Calculated properties

* Fe4PtNi3 [P4/mmm], Mn substituting for Ni (site 1 of 3), 1 in 12: r²SCAN+rVV10 density of states within about 0.4 eV of the Fermi energy 0.633 states/eV per atom, spin polarization ratio near the Fermi energy -56.01 %, cell spin magnetic moment 59.18 μB, maximum atom-resolved spin moment 3.574 μB
* Hf4NbN4 [I4/m], N_i^0, 36-atom supercell, referenced to the pure elements: PET-MAD-S 1.6 (machine-learned potential) E_form -3.1 eV
* ScCuB [Cmcm], (100) surface, 6.8 Å film: DFT-LDA (remark: doubtful: it includes the strain energy of another functional's geometry) surface energy per unit area 2.5 J m-2
* MgCd3Hf4Pt6 [Pm]: PET-MAD-S 1.6 (machine-learned potential) isotropic aggregate V_S 1.514 km s⁻¹, Debye temperature derived from elastic moduli 190.9 K